{"compound": "gallium zinc oxide (amorphous, 1 Ga per 1 Zn)", "system": "Ga atom (bonded to 4 O; 3.93 Å from the defect) at interstitial H (charge -1; as H on metal; nearest metals Zn at 1.7 Å, Ga at 1.8 Å, Zn at 3.1 Å, Zn at 3.2 Å and Ga at 3.2 Å)", "method": "HSE06 on r²SCAN geometries", "remark": "such values missed their lab check; a learned potential made the glass; usually not the lowest form at this charge", "gallium-71 quadrupolar coupling C_Q [MHz]": 24.3}
{"compound": "indium gallium oxide (amorphous, 1 In per 5 Ga)", "system": "Ga atom (bonded to 4 O; to 5 O without the defect; 3.81 Å from the defect) at an O vacancy (charge +2; the missing O was bonded to 4 Ga; nearest metals Ga at 2.2 Å, Ga at 2.3 Å, Ga at 3.1 Å, Ga at 3.1 Å and Ga at 3.1 Å)", "method": "HSE06 on r²SCAN geometries", "remark": "such values missed their lab check; a learned potential made the glass; includes a lasting rearrangement of the glass", "gallium-71 quadrupolar coupling C_Q [MHz]": -22.4}